Computed values

Ba4GeBr3 (space group P2/c) / r2SCAN+rVV10 / mean atomic volume 37.5 Å³/atom
barium actinium neptunium nitride (Ba$_{2}$AcNpN$_{4}$) (space group #10) / r2SCAN meta-GGA / mean atomic volume 19.5 Å³/atom
LiFe3Cl8 (space group C2/m) / r2SCAN+U+rVV10 / mean atomic volume 21.3 Å³/atom
BeGaAlSe4 (space group I-4) / r2SCAN meta-GGA / mean atomic volume 22.4 Å³/atom
Cs2 I4 Ti1 (space group Fmmm) / r2SCAN+U+rVV10 / mean atomic volume 45.3 Å³/atom
tantalum nickel boride (Ta$_{2}$Ni$_{21}$B$_{6}$) (space group #225) / r2SCAN meta-GGA / mean atomic volume 9.8 Å³/atom
Cu3Zn(P2O7)2 (space group P21/c) / r2SCAN+U / mean atomic volume 11.1 Å³/atom
lead yttrium bismuth oxide (Pb$_{4}$Y$_{3}$BiO$_{14}$) (space group #166) / r2SCAN meta-GGA / mean atomic volume 14.0 Å³/atom